SnSi3 (space group I-42d); DFT (PBEsol) (remark: doubtful: it includes the strain energy of another functional's geometry); heat of formation 0.25 eV atom⁻¹
Sb<sub>3</sub>AsO<sub>6</sub> (space group P2<sub>1</sub>, #4); PBE+D3 (remark: doubtful: it includes the strain energy of another functional's geometry); heat of formation -1.33 eV atom⁻¹